Computed values

With r²SCAN+rVV10, we obtain for the band of the antisymmetric N-H stretch of weakly hydrogen-bonded NH2 bonded to Si (5 modes per cell) at the reacting site before the step N-H* + Hf(NEtMe)4 → N-Hf(NEtMe)3* + HNEtMe on β-Si3N4(0001) (NH2: 6.0 nm⁻², NH: 6.0 nm⁻²) (cell covering 1.5 square nanometres) (remark: such values missed their lab check in r2SCAN+rVV10; rough for a hydrogen-bonded group) an anharmonic frequency (Morse estimate) of 3441 cm⁻¹.